{"compound": "amorphous InGaZnO4", "system": "O atom (bonded to 1 In, 2 Ga and 1 Zn; 3.96 Å from the defect) at interstitial H (charge -1; as H on metal; nearest metals Ga at 1.9 Å, In at 1.9 Å, Ga at 3.2 Å, Ga at 3.2 Å and Ga at 3.4 Å)", "method": "r2SCAN meta-GGA", "remark": "such values missed their lab check; a learned potential made the glass; usually not the lowest form at this charge; includes a lasting rearrangement of the glass", "¹⁷O QCC (C_Q) [MHz]": -2.39, "asymmetry parameter of the nuclear quadrupole interaction": 0.35}